[PBEsol] OH-terminated amorphous InGaZnO4 (6.9 OH nm⁻²), band of the rock of SiH2 bonded to two O (mixed with the skeletal bend at SiH2 bonded to two O; one mode per cell) at the reacting site after the step O-SiH3* + H2O → O-SiH2(OH)* + H2 (earlier: SiH3(NiPr2) binds at O-H and loses NiPr2 as HNiPr2), 1.2 nm² cell (remark: not checked against measurements; one small patch, and a learned potential made the glass; the product may have lower forms): infrared intensity I_⊥ (per cell, field perpendicular to the surface plane) = 33 km/mol
[HSE06] N on O's site with added F near the interface of amorphous SiO2 on amorphous InGaZnO4 (model 2), 1.5 Å into the amorphous InGaZnO4 from interface 1 (remark: one site in one model; includes a wider rearrangement of the stack; an unsure charge correction; its depth differs with its charge; not checked against measurements): E_b(F) at E_F = E_V of a-InGaZnO4 (vs. free F atom, E_b > 0 means bound) = 1.42 eV, binding energy with respect to atomic F (positive = exothermic binding) at E_F = E_V + E_g/2 of amorphous InGaZnO4 = 2.73 eV
[harmonic transition-state theory on optB88-vdW//rev-vdW-DF2] bond scission in SiH3I* yielding SiH2I* + H* on Si-terminated HfSi(210) (axes chosen so that b < c < a) (remark: the same calculation in rev-vdW-DF2 missed its lab check on barriers; the barrier may be far too high, as the path may not begin at the reactant's lowest pose; it probably has a faster way to split): decadic logarithm of the forward rate coefficient in s⁻¹ at 200 °C = 9.0, decadic logarithm of the forward rate coefficient in s⁻¹ at 300 °C = 9.7, decadic logarithm of the forward rate coefficient in s⁻¹ at 400 °C = 10.3, log10 of the reverse rate coefficient in s⁻¹ per surface site at 300 °C, for unit coverages of the reacting species = 9.5, log10 of the reactive sticking coefficient at 300 °C = 0.0
[B3LYP-D4/C-PCM with no outer waters] aqueous [Cu(C2H3O3)(H2O)], distorted T-shaped, singlet, ligand bound by 1 alcohol OH and 1 carboxyl O, protonated at coordinated alcohol O; ligand, in any protonation state: glycolate: Cu–O(carboxyl) distance = 1.911 Å, interatomic distance between Cu and the ligand's alcohol OH = 2.402 Å, Cu–OH₂ distance = 1.941 Å
[HSE06 on r2SCAN geometries] a-GaZnO (Ga:Zn = 1:2), O atom (bonded to 4 Zn; 3.19 Å from the defect) at interstitial H (charge -1; as a hydroxyl; nearest metals Ga at 2.4 Å, Zn at 2.5 Å, Zn at 2.5 Å, Zn at 2.7 Å and Zn at 2.7 Å) (remark: such values missed their lab check; a learned potential made the glass; metals trap two of the electrons, and in HSE06 such forms are almost never as stable as charge +1; includes a lasting rearrangement of the glass): NQCC C_Q for ¹⁷O = 3.37 MHz
[PBEsol] Mg-doped wurtzite ZnS with Mg on 8.33% of cation sites, stress-free, one quasi-random Zn44Mg4S48 cell, uniform polarization reversal through the layered hexagonal structure: c-axis spontaneous polarization, half the polarization change on switching = 63.6 μC/cm2
[rev-vdW-DF2//r2SCAN+rVV10] 4H-SiC(0001) surface with each topmost Si atom terminated by one H atom, etch step (*C)Si(OH)3 + H2O(g) + H2O(g) → *CH + H2O(g) + Si(OH)4(g) (H2O breaking the last Si-C back bond, with a second H2O as the proton's relay; once the site has reacted with 2 H2O), 0.98 nm² cell (remark: not checked against measurements; may include the relief of strain in an etched pit; on the hexagonally stacked one of this polytype's two terraces; other bonds change too): net energy change from isolated reactants to isolated products = -2.75 eV, relative energy of the adsorbed product state (separated reactants = 0) = -3.64 eV, product desorption energy (total for both gas molecules) = 0.89 eV
[PBEsol ΔSCF on r2SCAN+rVV10 geometries] pristine GaAs (110) facet, Cl atom (bonded to Ti; one of 2 alike) of intact adsorbed TiCl4, coverage 0.74 per nm² (remark: its lab check passed, but had no case like this): Cl 2p3/2 binding energy (referenced to the vacuum level of the adsorbate-free surface, calibrated to one measured line) = 203.24 eV
[optB88-vdW//rev-vdW-DF2] the reaction Mo(PF3)6* → Mo(PF3)5* + PF3* on Mo(110) precovered with 3.4 I per nm², 1.75 nm² cell (remark: the same calculation in rev-vdW-DF2 missed its lab check on clean surfaces' barriers; the barrier may be too high, as the path starts above the reactants' lowest state; only an estimate, as no saddle converged; it binds differently on the clean surface; the clean surface's cell may differ in width; the clean surface's value is doubtful): change in transition-state energy from the clean surface, with both energies relative to the gas = 0.46 eV
[HISS] aluminum arsenide, Al antisite on the As site, net spin 2 μB at charge 0 and 1 μB at charge -1 (remark: from an extrapolated curve; such barriers missed their lab check, and real ones can be far lower): height of the crossing point above the initial-state minimum in the configuration coordinate diagram, electron capture at q = 0 = 0.37 eV, E_b,p (classical, CC diagram, q = -1 before capture) = 1.16 eV
[PBEsol] copper (Fm-3m, No. 225), Mg solute atom at the (100) surface, unreconstructed, with the step along [011], on the vicinal (9 -1 1) surface with terraces 11.4 Å wide, one Mg per 7.6 Å of step, with Mg in place of a top-layer Cu atom in the terrace's middle: perpendicular distance d_⊥ above the bulk-terminated terrace = 0.37 Å, shortest Mg-Cu interatomic distance = 2.62 Å
[HSE06] diamond-cubic Ge (Fd-3m), Co on Ge's site, at the measured lattice, charge -1, spin 1, about C3v symmetry, nucleus: Ge with 4 Ge at 2.44 to 2.46 Å, 3.99 Å from the atom with the most spin, mean of 3 alike (remark: sensitive to the k-mesh): net unpaired spin inside the atomic Voronoi polyhedron = -0.013 electrons, net p-electron spin within the atom's projector augmented-wave sphere = -0.011 electrons